First-principles data

When monoclinic AgCrTe₂ (Cm, monoclinic) is calculated with DFT-r2SCAN (remark: not the ground state), the ΔE_f is -0.3 eV per atom.
We ran DFT-PBEsol on orthorhombic PdNi (Cmcm, orthorhombic) (spin-polarized, FM) and found that its ΔE_f is 0.1 eV per atom.
We ran DFT-r2SCAN on tetragonal Sc₃Pd₂Ag (P4/mmm, tetragonal) and found that its ΔE_f is -0.7 eV per atom.
We ran r2SCAN+D3(BJ)-ATM on HfVS4 (P-3m1) and found that its ΔE_f is -1.4 eV per atom.
When tetragonal In₃PBi₂ (P4/mmm, tetragonal) is calculated with MS-PBEl, the ΔE_f is 0.2 eV per atom.
When trigonal Zr₂Ni₄ZnAl (P-3m1, trigonal) is calculated with DFT (LDA), the ΔE_f is -0.6 eV per atom.
When tetragonal LaLuP₂ (P4/mmm, tetragonal) is calculated with DFT-PBEsol, the ΔE_f is -1.5 eV per atom.
When tetragonal WTiO₄ (I4₁md, tetragonal) is calculated with r2SCAN+rVV10 (remark: doubtful: it includes the strain energy of another functional's geometry), the ΔE_f is -2.7 eV per atom.
When monoclinic SnHfBr₆ (C2/m, monoclinic) is calculated with DFT (LDA), the ΔE_f is -1.5 eV per atom.
We ran MACE-MPA-0 (machine-learned potential) on orthorhombic Ni₂AlB₂ (Cmmm, orthorhombic) and found that its ΔE_f is -0.2 eV per atom.
When hexagonal Nb₄Ga₃ (P6/mmm, hexagonal) is calculated with mBEEF, the ΔE_f is -0.3 eV per atom.
We ran MACE-MPA-0 (machine-learned potential) on tetragonal LiCd₂GaTe₄ (I-4, tetragonal) and found that its ΔE_f is -0.6 eV per atom.
When orthorhombic Ni₂CuIn (Pmmn, orthorhombic) is calculated with DFT-PBEsol, the ΔE_f is -0.1 eV per atom.
We ran r2SCAN+SOC on tetragonal Sc₅Cu₄Al (P4/mmm, tetragonal) and found that its ΔE_f is -0.3 eV per atom.
When Mg4Sn3S7 (Imm2) is calculated with GAM (remark: doubtful: it includes the strain energy of another functional's geometry), the ΔE_f is -0.6 eV per atom.
When trigonal CsRbPdC₂ (P3m1, trigonal) is calculated with DFT (LDA), the ΔE_f is 0.1 eV per atom.
When orthorhombic InGa₂BP₄ (Imm2, orthorhombic) is calculated with DFT-PBEsol, the ΔE_f is -0.1 eV per atom.
When tetragonal Ir₅Ag (P4/mmm, tetragonal) is calculated with MACE-MPA-0 (machine-learned potential), the ΔE_f is 0.1 eV per atom.
We ran DFT-r2SCAN on orthorhombic Fe₅Ir (Amm2, orthorhombic) (remark: doubtful: it includes the strain energy of another functional's geometry) and found that its ΔE_f is 0.4 eV per atom.
We ran RPA@r2SCAN on orthorhombic WNiAl (Cmmm, orthorhombic) and found that its ΔE_f is -0.1 eV per atom.
When monoclinic CuCdAlTe₃ (Cm, monoclinic) is calculated with DFT-HSE06, the ΔE_f is -0.5 eV per atom.
We ran DFT (LDA) on MgCdSe2 (R-3m) and found that its ΔE_f is -0.8 eV per atom.
We ran DFT (LDA) on trigonal TiSn₃S₂Se₄Te₂ (P3m1, trigonal) (remark: doubtful: it includes the strain energy of another functional's geometry) and found that its ΔE_f is -0.3 eV per atom.
When trigonal Mn₂Fe₃Al₄ (P-3m1, trigonal) is calculated with MACE-MPA-0 (machine-learned potential), the ΔE_f is -0.3 eV per atom.
We ran rev-vdW-DF2 on CaSnI4 (C2/m) and found that its ΔE_f is -1.4 eV per atom.
When ErAuZn4 (F-43m) is calculated with DFT-r2SCAN, the ΔE_f is -0.3 eV per atom.
We ran DFT-PBEsol on rhombohedral Sc₄CoPd₂Zn (R-3m, rhombohedral) and found that its ΔE_f is -0.6 eV per atom.
When tetragonal V₄FeZn (P4/mmm, tetragonal) is calculated with r2SCAN-L (remark: doubtful: it includes the strain energy of another functional's geometry), the ΔE_f is 0.0 eV per atom.
We ran MACE-MPA-0 (machine-learned potential) on orthorhombic Ba₄O₂TeSe (Amm2, orthorhombic) and found that its ΔE_f is -2.2 eV per atom.
When InMoIr2 (P4/mmm) is calculated with DFT-HSE06, the ΔE_f is -0.3 eV per atom.
When orthorhombic MgHg₂Zn₂S₅ (C222₁, orthorhombic) is calculated with DFT-HSE06, the ΔE_f is -0.8 eV per atom.
When trigonal Sc₂CuGaO₅ (P3m1, trigonal) is calculated with MS2 (remark: doubtful: it includes the strain energy of another functional's geometry), the ΔE_f is -2.4 eV per atom.